Calculated properties

Calculations on 2H delafossite AgAlO$_2$ (uniaxial strain ε = +1% along [0001]) with MS-PBEl yield an E$_{strain}$ of 1.379 meV per atom and a tension-positive uniaxial stress of 4.214 GPa. Calculations on TlHfS$_2$Cl in P2$_1$/m (uniaxial strain ε = -3% along [010]) with PET-OMAD-S (machine-learned potential) yield an E$_{strain}$ of 5.783 meV per atom and a tension-positive uniaxial stress of -2.469 GPa. With r2SCAN, we obtain for ordered AlP$_{0.8}$Sb$_{0.2}$ in R3m (biaxially strained by +1% in the (0001) plane, cell otherwise fixed) an E$_{strain}$ of 2.658 meV per atom and an average of the two in-plane principal stresses (tension taken as positive) of 1.912 GPa. Calculations on hexagonal NbB$_2$ ([11$\bar{2}$0]–[0001] shear strain: +1.2%) with MACE-MPA-0 (machine-learned potential) yield an E$_{strain}$ of 1.074 meV per atom and a shearing stress (τ) of 3.006 GPa. With LDA, we obtain for YSeI in Pmmn (-3% biaxial strain in the (001) plane) an E$_{strain}$ of 16.81 meV per atom and an average of the two in-plane principal stresses (tension taken as positive) of -2.776 GPa. Calculations on Ta$_4$FeCo intermetallic in I422 ([110]–[001] shear strain: +1.5%) with SevenNet-0 (machine-learned potential) yield an E$_{strain}$ of 0.490 meV per atom and a shearing stress (τ) of 0.670 GPa. Calculations on silver aluminum selenide (AgAlSe$_2$) in P3m1 (uniaxial strain ε = -0.75% along [1$\bar{1}$00]) with PBEsol+D3(BJ) yield an E$_{strain}$ of 0.328 meV per atom and a tension-positive uniaxial stress of -0.668 GPa. With r2SCAN, we obtain for zincblende GaN in F$\bar{4}$3m ((110) in-plane biaxial strain of +2%) an E$_{strain}$ of 11.71 meV per atom and an average of the two in-plane principal stresses (tension taken as positive) of 8.097 GPa. With PBEsol, we obtain for ZrGeO$_4$ in I4$_1$/a ((100) in-plane biaxial strain of -1.6%) an E$_{strain}$ of 6.410 meV per atom and an average of the two in-plane principal stresses (tension taken as positive) of -6.298 GPa. Calculations on Y$_2$O$_2$Se in P$\bar{3}$m1 (uniaxial strain ε = -3% along [11$\bar{2}$0]) with r2SCAN yield an E$_{strain}$ of 8.069 meV per atom and a tension-positive uniaxial stress of -4.939 GPa. With PBEsol, we obtain for NaAgCdGeSe$_4$ in I$\bar{4}$ (uniaxial strain ε = -0.5% along [100]) an E$_{strain}$ of 0.048 meV per atom and a tension-positive uniaxial stress of -0.112 GPa. With r2SCAN, we obtain for Na3LiSr2O4 in Cm (+1% biaxial strain in the (100) plane) an E$_{strain}$ of 1.158 meV per atom and an average of the two in-plane principal stresses (tension taken as positive) of 1.257 GPa. Calculations on ordered WS$_{0.75}$Se$_{1.25}$ in P3m1 (biaxially strained by +2.4% in the (0001) plane, cell otherwise fixed) with GFN1-xTB (tight binding) (remark: doubtful: it relaxed to a cell whose proportions differ from the given one's by over 8%) yield an E$_{strain}$ of 13.59 meV per atom and an average of the two in-plane principal stresses (tension taken as positive) of 4.783 GPa. With PBEsol, we obtain for beryllium mercury sulfide (BeHgS$_2$) in Cm ((001) in-plane biaxial strain of +0.75%) an E$_{strain}$ of 0.696 meV per atom and an average of the two in-plane principal stresses (tension taken as positive) of 0.782 GPa. With OFR2, we obtain for ordered Mg$_{0.25}$Hg$_{0.75}$S in P3m1 ([1$\bar{1}$00]–[0001] shear strain: +6.75%) an E$_{strain}$ of 4.462 meV per atom and a shearing stress (τ) of 0.851 GPa. With r2SCAN, we obtain for FrCs$_4$HBr$_4$ in I4/m (+3% [100] uniaxial strain, lateral dimensions fixed) an E$_{strain}$ of 2.644 meV per atom and a tension-positive uniaxial stress of 0.577 GPa. Calculations on scandium zinc rhodium oxide (ScZnRhO$_4$) in Imma ((100) in-plane biaxial strain of +1.5%) with r2SCAN yield an E$_{strain}$ of 4.119 meV per atom and an average of the two in-plane principal stresses (tension taken as positive) of 3.870 GPa. Calculations on Na$_2$LaBiTeS$_3$ in Pm (uniaxial strain ε = -0.5% along [001]) with r2SCAN yield an E$_{strain}$ of 0.120 meV per atom and a tension-positive uniaxial stress of -0.287 GPa. With EAM (force field), we obtain for FeNi4 in Immm (-1.5% biaxial strain in the (100) plane) an E$_{strain}$ of 7.575 meV per atom and an average of the two in-plane principal stresses (tension taken as positive) of -7.857 GPa. Calculations on BaRh2Sn in R-3m (-1.5% uniaxial strain along [0001]) with PET-OMAD-S (machine-learned potential) yield an E$_{strain}$ of 1.379 meV per atom and a tension-positive uniaxial stress of -1.226 GPa. Calculations on InAl$_2$B$_2$As$_5$ in R3m ([11$\bar{2}$0]–[0001] shear strain: +3.38%) with LDA yield an E$_{strain}$ of 2.737 meV per atom and a shearing stress (τ) of 1.311 GPa. Calculations on sodium cesium niobium oxide (Na$_2$CsNbO$_4$) in I$\bar{4}$2m (biaxially strained by -3% in the (001) plane, cell otherwise fixed) with PBEsol yield an E$_{strain}$ of 13.52 meV per atom and an average of the two in-plane principal stresses (tension taken as positive) of -4.141 GPa. Calculations on orthorhombic perovskite YInO$_3$ ((010) in-plane biaxial strain of +0.8%) with PBEsol yield an E$_{strain}$ of 1.173 meV per atom and an average of the two in-plane principal stresses (tension taken as positive) of 1.810 GPa. Calculations on ordered Zr$_{0.5}$Ti$_{0.5}$Te$_2$ in P2/m (uniaxial strain ε = -2% along [001]) with optB88-vdW yield an E$_{strain}$ of 2.712 meV per atom and a tension-positive uniaxial stress of -1.475 GPa. Calculations on scheelite ScVO$_4$ ((001) in-plane biaxial strain of +1.5%) with PBEsol+U yield an E$_{strain}$ of 4.515 meV per atom and an average of the two in-plane principal stresses (tension taken as positive) of 4.774 GPa. With GFN1-xTB (tight binding), we obtain for ordered Sn$_{0.25}$Ge$_{0.75}$ in R3m ((0001) in-plane biaxial strain of +1%) an E$_{strain}$ of 1.856 meV per atom and an average of the two in-plane principal stresses (tension taken as positive) of 1.125 GPa. With r2SCAN, we obtain for ordered AlP$_{0.5}$As$_{0.375}$Sb$_{0.125}$ in P3m1 (uniaxial strain ε = -2.25% along [11$\bar{2}$0]) an E$_{strain}$ of 4.505 meV per atom and a tension-positive uniaxial stress of -2.891 GPa. Calculations on tungsten aluminum oxide (WAlO$_4$) in Cmmm (uniaxial strain ε = -4.5% along [001]) with PET-OMat-S (machine-learned potential) (remark: doubtful: it relaxed to a cell whose proportions differ from the given one's by over 8%) yield an E$_{strain}$ of 12.64 meV per atom and a tension-positive uniaxial stress of -8.448 GPa. Calculations on L12 VPd$_3$ (uniaxial strain ε = +1.5% along [111]) with HSE06 (remark: not the ground state; doubtful) yield an E$_{strain}$ of 2.406 meV per atom and a tension-positive uniaxial stress of 3.343 GPa. Calculations on ordered Mg$_{0.4}$Zn$_{0.6}$O in I4/mmm (biaxially strained by +3% in the (001) plane, cell otherwise fixed) with r2SCAN yield an E$_{strain}$ of 19.66 meV per atom and an average of the two in-plane principal stresses (tension taken as positive) of 10.18 GPa. Calculations on cubic HgTe in F$\bar{4}$3m (biaxially strained by -4.5% in the (001) plane, cell otherwise fixed) with HSE06 yield an E$_{strain}$ of 43.03 meV per atom and an average of the two in-plane principal stresses (tension taken as positive) of -4.715 GPa. Calculations on ordered BaSe$_{0.25}$S$_{0.5}$Te$_{0.25}$ in Pmmm (uniaxial strain ε = +1% along [001]) with r2SCAN yield an E$_{strain}$ of 0.565 meV per atom and a tension-positive uniaxial stress of 0.491 GPa.